hydroxylated (0001) surface of α-Al2O3 with a bridging OH density of 15.3 nm⁻², reaction O-AlBr2* + H2O → O-AlBr(OH)* + HBr (co-reactant's ligand exchange; following O-H* + AlBr3 → O-AlBr2* + HBr; the grafted Al is bonded to one O and two OH of the surface), 1.37 nm² cell
functional: RPBE//r2SCAN+rVV10
remark: not checked against measurements
adsorption energy before reaction (negative if bound): -0.25 eV